## InSrBa2 (P4mm, #99), Cs_Ba (12-fold site), 1/16 substitution
hybrid DFT (HSE06) results
DOS near EF (about ±0.4 eV): 0.982 states/eV per atom

## Ba3Fe2O5Te (P4/mmm), neutral O vacancy (site 1 of 2), 33-atom cell
DFT (r2SCAN) results
remark: not the ground state
DOS near EF (about ±0.4 eV): 0.272 states/eV per atom
DOS spin polarization near EF: -38.20 %
total magnetization of the cell: 25.25 μB
maximum atom-resolved spin moment: 3.692 μB

## InNiPdMg (F-43m, #216), Cu_Pd, 12.5% Cu doping
v2-sregTM results
DOS near EF (about ±0.4 eV): 0.494 states/eV per atom

## Fe2Co19Pd9 (P31m), close pair
DFT (r2SCAN) results
DOS near EF (about ±0.4 eV): 0.818 states/eV per atom
DOS spin polarization near EF: -67.13 %
total magnetization of the cell: 44.16 μB
maximum atom-resolved spin moment: 3.200 μB
binding energy Eb of the defect pair (negative for attraction): 0.060 eV

## ordered W0.25Mo0.75S0.5Te1.5 (Pm, #6), Bi_Mo (site 3 of 3), 1/6 substitution
optB88-vdW results
DOS near EF (about ±0.4 eV): 0.378 states/eV per atom

## Zr3Hf3CN5 (Pmm2, #25)
SCAN results
DOS near EF (about ±0.4 eV): 0.262 states/eV per atom

## Pt2CuAl (P4/mmm), Ge substituting for Pt, 1 in 16
hybrid DFT (HSE06) results
DOS near EF (about ±0.4 eV): 0.215 states/eV per atom

## Ga9In2Mg (P4/mmm, #123)
HSE12s results
DOS near EF (about ±0.4 eV): 0.366 states/eV per atom

## SnAlSc6 (P4/mmm, #123), Al_Sn^0, supercell size: 32 atoms
BLYP results
DOS near EF (about ±0.4 eV): 1.424 states/eV per atom

## Ta2YN4 (Cmcm, #63), As_N (next to 3 Ta and 2 Y), 1/24 substitution
DFT (r2SCAN) results
DOS near EF (about ±0.4 eV): 0.164 states/eV per atom

## InCu2Sb (Pmc21, #26)
GAM results
remark: doubtful: it relaxed to a cell whose proportions differ from the given one's by over 8%
DOS near EF (about ±0.4 eV): 0.347 states/eV per atom

## SnIn3Ag10Sb2 (Pm, #6), O_i^0, supercell size: 32 atoms
OFR2 results
DOS near EF (about ±0.4 eV): 0.304 states/eV per atom

## VTaN (P3m1, #156), Va_V^0, supercell size: 27 atoms
optB88-vdW results
DOS near EF (about ±0.4 eV): 0.522 states/eV per atom

## Pd2TeSe6 (P-31m)
hybrid DFT (HSE06) results
DOS near EF (about ±0.4 eV): 0.365 states/eV per atom

## V2Ni9Ga (P4/mmm), Hg substituting for Ga, 1 in 4
DFT (PBEsol) results
DOS near EF (about ±0.4 eV): 1.027 states/eV per atom
maximum atom-resolved spin moment: 0.000 μB

## A15 tungsten, Zr_W (12-fold site), 1/32 substitution
r2SCAN+SOC results
DOS near EF (about ±0.4 eV): 0.409 states/eV per atom

## Al5NiCo2 (R-3m, #166), Cu_Co, 25% Cu doping
DFT (PBEsol) results
DOS near EF (about ±0.4 eV): 0.762 states/eV per atom
DOS spin polarization near EF: -42.17 %
total magnetization of the cell: 4.745 μB
maximum atom-resolved spin moment: 1.308 μB

## MoVTaC2 (R3m, #160), neutral vanadium-on-Mo antisite defect, supercell size: 35 atoms
DFT (PBEsol) results
DOS near EF (about ±0.4 eV): 0.581 states/eV per atom

## GaPt9Hf2 (P4/mmm, #123), Pt_Hf^0, supercell size: 24 atoms
HISS results
DOS near EF (about ±0.4 eV): 0.506 states/eV per atom

## Y3PdIn5 (P31m), neutral In interstitial, 27-atom cell
DFT (r2SCAN) results
remark: doubtful: a label or description may not fit the structure that was computed
DOS near EF (about ±0.4 eV): 0.384 states/eV per atom

## Sc4CSb2 (I4/mmm, #139), Pb_Sb, 1/10 substitution
r2SCAN+SOC results
DOS near EF (about ±0.4 eV): 0.708 states/eV per atom

## Rh6MgSiAs3 (P-6m2, #187), Cd_Mg, 16.7% Cd doping
r2SCAN-L results
DOS near EF (about ±0.4 eV): 0.466 states/eV per atom

## TiNi6Si3Ge (Amm2, #38)
HSEsol results
DOS near EF (about ±0.4 eV): 0.355 states/eV per atom
enthalpy of mixing ΔH_mix from the P-6m2 end members Ni6TiGe4 and Ni6TiSi4: -4.440 meV/atom

## ZnCo2Y2 (P4/mbm, #127), Al_Zn, 1/6 substitution
DFT (r2SCAN) results
DOS near EF (about ±0.4 eV): 0.818 states/eV per atom
DOS spin polarization near EF: -34.09 %
total magnetization of the cell: 12.06 μB
maximum atom-resolved spin moment: 1.509 μB

## Hf4O2N3 (Cm)
DFT (PBEsol) results
DOS near EF (about ±0.4 eV): 0.219 states/eV per atom
enthalpy of mixing ΔH_mix from the I4/m end members Hf4O5 and Hf4N5: -136.4 meV/atom

## Ti5HfC3N3 (P4mm, #99), Vac_N^0 (site 2 of 3), supercell size: 48 atoms
DFT (PBEsol) results
DOS near EF (about ±0.4 eV): 0.311 states/eV per atom

## Al8CoHf2 (P4/mmm, #123), Vac_Al^0 (site 3 of 3), supercell size: 33 atoms
optB86b-vdW results
DOS near EF (about ±0.4 eV): 0.374 states/eV per atom

## Pt2W (Immm, #71), In_Pt, 25% In doping
DFT (r2SCAN) results
DOS near EF (about ±0.4 eV): 0.607 states/eV per atom

## Nb2CSb (R-3m, #166), Sn_Sb, 1/13 substitution
HSEsol results
DOS near EF (about ±0.4 eV): 0.505 states/eV per atom

## Ni2BeSi (P4/mmm, #123), Vac_Si^0, supercell size: 32 atoms
DFT (PBEsol) results
DOS near EF (about ±0.4 eV): 0.496 states/eV per atom

## bct indium, Ni_In, 1/32 substitution
vdW-DF-C09 results
DOS near EF (about ±0.4 eV): 0.452 states/eV per atom

## Sn2Zn3Au2 (P63/mmc, #194), Ga_Au (11-fold site), 1/12 substitution
r2SCAN+SOC results
DOS near EF (about ±0.4 eV): 0.308 states/eV per atom